DFT results

compound	case	theory	remark	E$_{vac}$ − E$_F$ [eV]
niobium tungsten selenide NbWSe$_4$	atomically thin sheet	r2SCAN	-	5.50
VSnS2Se2	sheet, -0.75% uniaxial strain in its plane, at right angles to a shortest lattice vector	PBE	-	5.65
hafnium molybdenum sulfide HfMoS$_4$	atomically thin sheet, with the lattice vectors of TiMoS$_4$	LDA	-	6.25
AuInTe2	sheet	r2SCAN	-	4.18
tantalum diselenide	atomically thin sheet, uniaxial strain of +2% in the sheet plane, transverse to the shortest primitive vector, no Poisson relaxation	PBEsol	-	5.47
Nb2SSe3	sheet	PBE	-	5.64
SnHgTeSe	atomically thin sheet, in-plane uniaxial ε = -0.75%, ⊥ shortest lattice translation	PBE	doubtful	4.57
Y$_2$C$_2$IBr	atomically thin sheet, in-plane uniaxial ε = +1.5%, ⊥ shortest lattice translation	PBE	doubtful	4.59